DFT results

According to r²SCAN+U, MnFe$_2$F$_6$ (P4$_2$/mnm) has a largest magnetic moment from the spin density integrated over an atomic sphere of 4.22 Bohr magnetons, an avg. spin splitting (VBM − 1 eV to VBM) of 0.046 eV, a splitting between spin-up and spin-down bands averaged over the bottom 1 eV of empty states of 0.019 eV and an E(best non-AM order) − E(best AM order) of 3.6 meV per magnetic atom.

According to r2SCAN meta-GGA, AmZrO$_3$ (Pnma) has a largest magnetic moment from the spin density integrated over an atomic sphere of 6.09 Bohr magnetons and an E(best non-AM order) − E(best AM order) of -15 meV per magnetic atom.

At the r²SCAN+U level, BaSrCu$_4$V$_4$O$_{16}$ (I-42d) shows a largest magnetic moment from the spin density integrated over an atomic sphere of 0.71 Bohr magnetons, an avg. spin splitting (VBM − 1 eV to VBM) of 0.013 eV, a splitting between spin-up and spin-down bands averaged over the bottom 1 eV of empty states of 0.015 eV and an E(best non-AM order) − E(best AM order) of 0.0 meV per magnetic atom.

At the r2SCAN meta-GGA level, HfMoMn (Imma) shows a largest magnetic moment from the spin density integrated over an atomic sphere of 2.53 Bohr magnetons and an E(best non-AM order) − E(best AM order) of -184 meV per magnetic atom.

At the r2SCAN meta-GGA level, Gd$_2$HgO$_4$ (C2/m) shows a largest magnetic moment from the spin density integrated over an atomic sphere of 6.85 Bohr magnetons.

At the r²SCAN+U level, Ca3ZnCoO6 (C2/c) shows a largest magnetic moment from the spin density integrated over an atomic sphere of 0.96 Bohr magnetons, an avg. spin splitting (VBM − 1 eV to VBM) of 0.020 eV, a splitting between spin-up and spin-down bands averaged over the bottom 1 eV of empty states of 0.013 eV and an E(best non-AM order) − E(best AM order) of 0.1 meV per magnetic atom.

At the r²SCAN+U+rVV10 level, Tl$_2$VBr$_4$F$_2$ (I4/mmm) shows a largest magnetic moment from the spin density integrated over an atomic sphere of 0.74 Bohr magnetons.

At the r2SCAN meta-GGA level, Ti$_6$GaSb (Amm2) shows a largest magnetic moment from the spin density integrated over an atomic sphere of 0.73 Bohr magnetons.

At the r²SCAN+U level, Rb2CoAuO4 (Amm2) shows a largest magnetic moment from the spin density integrated over an atomic sphere of 1.70 Bohr magnetons.

At the r²SCAN+U level, Co$_2$Ti$_3$Nb(PO$_4$)$_6$ (R3) shows a largest magnetic moment from the spin density integrated over an atomic sphere of 2.58 Bohr magnetons.

At the r²SCAN+U level, eskolaite (Cr$_2$O$_3$) shows a largest magnetic moment from the spin density integrated over an atomic sphere of 2.40 Bohr magnetons and an E(best non-AM order) − E(best AM order) of -53 meV per magnetic atom. In experiments on it, the ordered moment is 2.76 μB (for Cr, extrapolated to 0 K).

According to r2SCAN meta-GGA, Y$_3$FeSe (P2$_1$/m) has a largest magnetic moment from the spin density integrated over an atomic sphere of 2.53 Bohr magnetons.